DFT results

compound	symmetry	functional	formation energy per atom [eV atom⁻¹]
BaAgSi	P6_3/mmc, No. 194	r²SCAN	-0.33
MgMnAlO4	Imma, No. 74	r²SCAN+U	-2.81